Calculated properties

r2SCAN run on PtCu8 in I4/mmm finished: volume = 11.9 Å³ per atom